DFT results

1. hexagonal Pd2Ge [P-62m], (10-10) surface plane, 17.4 Å slab: DFT-PBE density of states N(E) averaged over approximately E_F ± 0.2 eV 0.266 states/eV per atom